Simulation summary

Formula & Space group & Case & Method & Volume [Å³/atom] \\
\hline
WCu₅ intermetallic & P-62m & - & DFT (PBEsol) & 12.2 \\
zirconium titanium silicide (Zr₃Ti₂Si₃) & Cmcm & - & PET-OMat-S (machine-learned potential) & 18.0 \\
HgSbTe₂ & Amm2 & - & mBEEF & 29.0 \\
strontium hafnium nickel oxide (Sr₂HfNiO₆) & P4/mmm & (110) in-plane biaxial strain of -2.25% & PET-OMat-S (machine-learned potential) & 12.7 \\
Mo4RuPt2Ni & Amm2 & - & r2SCAN meta-GGA & 14.6 \\
W₈Co intermetallic & I4/mmm & - & PET-OMat-S (machine-learned potential) & 15.7 \\
TaVW2 & Fm-3m & - & PET-MAD-S 1.6 (machine-learned potential) & 15.8 \\
Nb5Ni2 & I4/mmm & - & HSEsol & 15.4 \\
TiPt₂Al₄ intermetallic & R-3m & (11-20) in-plane biaxial strain of +0.75% & SevenNet-l3i5 (machine-learned potential) & 16.0 \\
Ba₂ZnAl intermetallic & Imm2 & (100) in-plane biaxial strain of -0.75% & DFT (PBEsol) & 30.3 \\
zirconium titanium tungsten telluride (ZrTiWTe₆) & P312 & - & rev-vdW-DF2 & 26.9 \\
gold sulfide (AuS) & P6₃/mmc & - & PBEsol+D3(BJ) & 17.7 \\